Computed values

* C14 Laves phase BaMg$_2$: r2SCAN (remark: metallic, and in good metals electrons carry most of the heat) Wiedemann–Franz estimate of κ$_e$ at T = 300 K 13 W/(m K), Pugh's ductility index (B/G) 1.67, v$_l$ 3.66 km s⁻¹, v$_t$ 2.11 km s⁻¹, mean sound velocity v$_m$ 2.34 km s⁻¹, Debye temperature 215 K, theoretical minimum κ$_L$ 0.42 W/(m K)